First-principles data

| Formula | Theory | Adhesion energy [meV/Å²] | Separation between the two sheets [Å] | Interface dipole energy [eV] |
|---|---|---|---|---|
| SnSe2/ZnPS3 vdW heterojunction | r2SCAN+rVV10 | 12.9 | 3.54 | -0.00587 |
| CdI2/WSSe vdW heterojunction | r2SCAN+rVV10 | 12.9 | 3.71 | -0.0472 |
| HfSe3 on Bi2Te3 | r2SCAN+rVV10 | 15.1 | 3.58 | -0.0740 |
| SnSb2Te4/phosphorene vdW heterojunction | r2SCAN+rVV10 | 17.4 | 3.50 | -0.102 |
| WSi2N4/WSeTe vdW heterojunction | r2SCAN+rVV10 | 19.4 | 3.54 | -0.146 |
| YOI/GaGeTe vdW heterojunction | r2SCAN+rVV10 | 11.2 | 3.91 | -0.0636 |
| BiClTe on TiNBr | r2SCAN+rVV10 | 10.5 | 3.61 | 0.0144 |
| PtSe2 on HfNBr | r2SCAN+rVV10 | 13.6 | 3.54 | 0.111 |
| MgBr2/CdPSe3 vdW heterojunction | r2SCAN+rVV10 | 10.2 | 3.66 | -0.0497 |
| BiOCl on BiClTe | r2SCAN+rVV10 | 10.7 | 3.49 | -0.0382 |
| WS2 on HfNCl | r2SCAN+rVV10 | 15.3 | 3.38 | 0.0785 |
| CF on PdS2 | r2SCAN+rVV10 | 12.9 | 2.92 | -0.0511 |
| PbO/Sb2Te3 vdW heterojunction | r2SCAN+rVV10 | 12.9 | 3.66 | -0.253 |
| PtSeS/MoSeS vdW heterojunction | r2SCAN+rVV10 | 16.1 | 3.33 | 0.0379 |
| HfSSe/Mo0.75W0.25Se2 vdW heterojunction | r2SCAN+rVV10 | 15.6 | 3.52 | 0.0530 |